crystal	symmetry	case	functional	remark	result
AlAs	F-43m, cubic	under hydrostatic tension	r2SCAN	-	E<sub>strain</sub> at 12% mean linear strain 482.0 meV atom⁻¹; E<sub>strain</sub> at 14% mean linear strain 616.9 meV atom⁻¹; E<sub>strain</sub> at 16% mean linear strain 758.1 meV atom⁻¹; E<sub>strain</sub> at 18% mean linear strain 903.5 meV atom⁻¹; E<sub>strain</sub> at 20% mean linear strain 1051.1 meV atom⁻¹
the gas-phase ligand exchange NbF5 + SiCl(CH3)3 → NbClF4 + SiF(CH3)3	-	-	PW6B95-D3(BJ)//ωB97X-D3(BJ)	not checked against measurements	enthalpic barrier at 298 K from infinitely separated reactants along the singlet reaction path 37.4 kJ/mol
α-quartz SiO<sub>2</sub>(10-10) surface with 7.6 vicinal Si-OH groups per nm²	-	etch step (*O)SiF3 + HCl(g) → *OH + SiClF3(g) (HCl breaking the last Si-O back bond; once the site has reacted with 2 HF), 1.31 nm² surface cell	r2SCAN+rVV10	-	calculated band gap of the thin slab before the reaction step, including surface states 6.17 eV; calculated post-step slab gap (thin slab, incl. surface states, free of gaseous products) 6.35 eV
borophosphosilicate glass with three B and two P to 14 Si (modelled as Si28B6P4O75)	-	reaction Si-O + H2S → Si-SH + H-O of one molecule with one Si-O bond, at one 1.66 Å bond picked for a low transition state, with the attacked Si bonded to 4 O, and the leaving O to 1 P and 1 Si at an angle of 123° to the bond	rev-vdW-DF2 on r2SCAN+rVV10 geometries	barely checked against measurements; the glass is a bond-switching model; other bonds change too; probably about 0.2 eV too low, to judge by coupled cluster on molecules; includes a lasting rearrangement of the glass	transition-state energy relative to the gas-phase molecule and pristine glass 0.88 eV
amorphous InGaZn<sub>4</sub>O<sub>7</sub> capped with amorphous Al<sub>2</sub>O<sub>3</sub>	-	O atom (bonded to 3 Al at 1.85 to 1.94 Å; 5.0 Å from the defect's centre; 0.6 Å into the amorphous Al2O3 from the interface) at an O vacancy (charge +2; 1.0 Å into the amorphous InGaZn4O7 from the interface) in a stack	r2SCAN ΔSCF on HSE06 geometries	atoms' shifts narrowly missed their lab check; one small model of the interface; includes a wider rearrangement of the stack	O 1s chemical shift relative to the same atom in the absence of the defect 1.08 eV
Mo(110)/wz-Al<sub>0.67</sub>Sc<sub>0.33</sub>N(0001)/Mo(110) heterostructure under short-circuit conditions	-	8 cation planes thick, ordered alloy with zigzag chains of the rarer cation, at +1% biaxial strain, bcc Mo strained to fit the film, abrupt single-domain model, at the interface that the polarization points toward	r2SCAN+rVV10	not checked against measurements	number of contacts from film Sc to electrode Mo, normalized by interface area 15.4 per nm²; minimum d(Sc–Mo) across the interface (film Sc, electrode Mo) 2.75 Å; mean separation of film Sc and electrode Mo atoms in contact across the interface 3.44 Å
amorphous In-Ga-Zn-O (In:Ga:Zn = 2:1:3)	-	O atom (bonded to 3 In and 1 Zn; 3.15 Å from the defect) at an O vacancy holding two H (charge +2; as one H on metal and a hydroxyl; the missing O was bonded to 3 In and 1 Zn; nearest metals In at 2.0 Å, Zn at 2.3 Å, In at 2.4 Å, In at 2.8 Å and Zn at 2.8 Å)	LAK on r2SCAN geometries	such values missed their lab check; a learned potential made the glass	¹⁷O quadrupolar coupling constant C_Q 2.28 MHz
the aqueous cleavage of the Ge-O bond of Ge(OH)3-OSiH3 (a cluster model of SiGe's oxide) by HF	-	no further explicit waters, etchant at 1 mol/L, associative path	ωB97M-V/SMD//B3LYP-D4	this method missed its lab check	product complex (PC) electronic energy relative to infinitely separated reactants -36.1 kJ/mol